cubic LaMg(100) grown on cubic Cu(111), fit 2; r²SCAN+rVV10; work of separation 2.38 J/m²; shortest distance across 2.70 Å; contact potential -2.36 eV
cubic ZnTe(111)B grown on trigonal Mg$_{4}$Ta$_{2}$O$_{9}$(0001); r²SCAN+rVV10; work of separation 1.08 J/m²; shortest distance across 1.98 Å; interface dipole 2.13 eV
P63/mmc MoS2(0001) on P-3m1 ZrSe2(0001); r²SCAN+rVV10; work of separation 0.279 J/m²; shortest distance across 3.35 Å; interface dipole -0.0258 eV
interface between Ir(111) and La$_{2}$SiO$_{5}$(100); r²SCAN+rVV10 (remark: this method failed a lab check: a work of adhesion's change between two substrates); work of separation 1.05 J/m²; work of adhesion (at most twice the metal's surface energy) 1.05 J/m²; contact angle 130 degrees
orthorhombic Ge$_{2}$ON$_{2}$(110) grown on orthorhombic GdScO$_{3}$(110); r²SCAN+rVV10; work of separation 2.29 J/m²; shortest distance across 1.75 Å; interface dipole 0.924 eV
hexagonal Ta$_{2}$AlC(0001) grown on cubic TiN(100); r²SCAN+rVV10; work of separation 2.90 J/m²; shortest distance across 2.19 Å; contact potential 2.37 eV
hexagonal Mg(10$\bar{1}$0) grown on cubic Cu$_{2}$O(111); r²SCAN+rVV10 (remark: this method failed a lab check: work of separation); work of separation 1.87 J/m²
cubic CoSi$_{2}$(110) grown on orthorhombic AlGaN$_{2}$(010) [wurtzite (10-10)], fit 4; r²SCAN+rVV10 (remark: this method failed a lab check: work of separation); work of separation 2.40 J/m²
cubic SrS(100) grown on tetragonal Rb$_{2}$HgO$_{2}$(001); r²SCAN+rVV10; work of separation 0.542 J/m²; shortest distance across 2.88 Å; interface dipole 2.86 eV
interface between CoAl(110) and N-ended Ta$_{2}$N(0001); r²SCAN+rVV10; work of separation 2.39 J/m²; work of adhesion (at most twice the metal's surface energy) 2.39 J/m²; contact angle 96.1 degrees; spacing 1.45 Å
hexagonal Mg(0001) grown on hexagonal Y$_{5}$Si$_{3}$(0001); r²SCAN+rVV10; work of separation 1.52 J/m²; shortest distance across 2.96 Å; contact potential 1.45 eV
trigonal Te(10$\bar{1}$0) grown on hexagonal MoSe$_{2}$(0001), fit 2; r²SCAN+rVV10; work of separation 0.270 J/m²; shortest distance across 3.42 Å; interface dipole -0.0866 eV
cubic Li(110) grown on hexagonal Zr$_{5}$Ge$_{3}$(10$\bar{1}$0); r²SCAN+rVV10; work of separation 1.83 J/m²; shortest distance across 2.54 Å; contact potential -1.07 eV
cubic Yb(100) grown on cubic Ca(100); r²SCAN+rVV10; work of separation 1.24 J/m²; shortest distance across 3.78 Å; contact potential -0.136 eV
Fm-3m TaN(100) on P63/mmc Pm(0001); r²SCAN+rVV10; work of separation 2.66 J/m²; shortest distance across 2.43 Å; contact potential -0.276 eV
cubic Pt(100) grown on cubic FeS$_{2}$(100); r²SCAN+rVV10 (remark: this method failed a lab check: work of separation); work of separation 2.76 J/m²
Fm-3m LaTe(100) on P213 CoSi(100); r²SCAN+rVV10; work of separation 2.19 J/m²; shortest distance across 2.78 Å; contact potential -1.31 eV
TiSi$_{2}$(001) (Cmcm) grown on cubic Mo$_{3}$Si(100), fit 2; r²SCAN+rVV10; work of separation 3.75 J/m²; shortest distance across 2.40 Å; contact potential 0.501 eV
I41/amd In2S3(001) on Fm-3m NaCl(100); r²SCAN+rVV10; work of separation 0.528 J/m²; shortest distance across 2.77 Å; interface dipole 0.938 eV
cubic TiW(100) [bcc (100)] grown on cubic RhSi(100); r²SCAN+rVV10; work of separation 4.21 J/m²; shortest distance across 2.45 Å; contact potential -0.897 eV
P63mc CdSe(11-20) on P21 HfZrO4(001) [ferroelectric hafnia (100)]; r²SCAN+rVV10; work of separation 0.642 J/m²; shortest distance across 2.28 Å; interface dipole -0.412 eV
tetragonal AuI(001) grown on rhombohedral GeSb$_{2}$Te$_{4}$(0001); r²SCAN+rVV10; work of separation 0.211 J/m²; shortest distance across 3.76 Å; interface dipole -0.0718 eV
cubic Al(100) grown on tetragonal Sr$_{3}$Ti$_{2}$O$_{7}$(001); r²SCAN+rVV10 (remark: this method failed a lab check: work of separation); work of separation 1.34 J/m²
P42/nmc ZrO2(100) on Fd-3m Si(100); r²SCAN+rVV10; work of separation 1.53 J/m²; shortest distance across 1.70 Å; interface dipole -1.87 eV
trigonal Co$_{2}$AlSi$_{2}$(01$\bar{1}$1) grown on monoclinic MoO$_{2}$(010), fit 2; r²SCAN+rVV10; work of separation 1.70 J/m²; shortest distance across 1.68 Å; contact potential -1.47 eV
cubic PbSe(111) grown on trigonal SnSe$_{2}$(0001); r²SCAN+rVV10; work of separation 0.259 J/m²; shortest distance across 3.15 Å; interface dipole -1.03 eV
Cmce KO(110) on Fm-3m NaCl(100); r²SCAN+rVV10; work of separation 0.331 J/m²; shortest distance across 2.29 Å; interface dipole -1.21 eV
cubic Pt(100) grown on cubic Y$_{3}$Al$_{5}$O$_{12}$(100); r²SCAN+rVV10 (remark: this method failed a lab check: work of separation); work of separation 1.62 J/m²
P63/mmc BN(0001) on R-3c Ga2O3(0001); r²SCAN+rVV10; work of separation 0.552 J/m²; shortest distance across 2.53 Å; interface dipole -1.44 eV
cubic Si(110) grown on tetragonal OsAl$_{2}$(101); r²SCAN+rVV10; work of separation 2.98 J/m²; shortest distance across 2.32 Å; interface dipole 0.649 eV
Fd-3m LaRh2(100) on I4/mcm Zr2Si(101); r²SCAN+rVV10; work of separation 4.08 J/m²; shortest distance across 2.38 Å; contact potential 0.626 eV
HfO$_{2}$(100) (Pca2$_{1}$) grown on monoclinic BiVO$_{4}$(010); r²SCAN+rVV10; work of separation 2.34 J/m²; shortest distance across 2.22 Å; interface dipole 0.132 eV